Simulation summary

| compound | case | theory | remark | TS Ir···P distance (bond cleavage) [Å] | abs(ν_imag) at the TS, rigid slab [1/cm] | net adsorbate charge at the transition state from Bader analysis [e] | ΔE_ZPE‡ for the forward reaction [eV] |
|---|---|---|---|---|---|---|---|
| IrH(PF3)4* → IrH(PF3)3* + PF3* on Ir(111) precovered with 5.0 O atoms/nm² | slab cell with a surface area of 1.61 nm² | rev-vdW-DF2 | the saddle is mainly another motion than the bond's breaking | 2.51 | 65 | 0.10 | -0.03 |